r2SCAN run on amorphous InGaZnO4 generated with a cooling rate of 270 K/ps, In atom (bonded to 5 O and 1 H; to 5 O without the defect; 1.80 Å from the defect) at interstitial H (charge -1; as H on metal; nearest metals Zn at 1.7 Å, In at 1.8 Å, Zn at 2.9 Å, Ga at 3.2 Å and In at 3.4 Å) (remark: not checked against measurements; a learned potential made the glass; usually not the lowest form at this charge; includes a lasting rearrangement of the glass; without the cell's charged background, about 0.2 eV higher per unit of positive charge; with the core hole its sign may differ) finished: In 1s binding energy shift in the initial-state approximation, relative to the In mean in the pristine film = 0.35 eV, ΔE_B(In 1s, initial state) with respect to the same site in the defect-free cell = 0.32 eV